Simulation summary

crystal  case  theory  remark  coverage-induced change in adsorption energy from the clean surface (positive if weaker) [eV]
H<sub>2</sub> on I/Mo(110) at an I precoverage of 6.2 atoms/nm²  1.12 nm² cell  optB88-vdW//rev-vdW-DF2  the same calculation in rev-vdW-DF2 missed its lab check on clean surfaces; it may split as it lands  0.23
NH<sub>2</sub> adsorbed on the (111) surface of rhodium precovered with 1.3 hfac per nm²  1.57 nm² cell, hfac: hexafluoroacetylacetonate  optB88-vdW//rev-vdW-DF2  the same calculation in rev-vdW-DF2 missed its lab check on clean surfaces; the clean surface's cell may differ in width  -0.24
Ru(Me-amd)2(CO)2 adsorbed on Ru(0001) precovered with 4.4 C2H5 per nm²  1.59 nm² cell, Me-amd: N,N'-dimethylacetamidinate  RPBE//rev-vdW-DF2  the same calculation in rev-vdW-DF2 missed its lab check on clean surfaces; the layer rearranges into a higher form than its reference, and a lower one may exist; the search may have missed a lower arrangement of the layer; it binds differently on the clean surface  3.49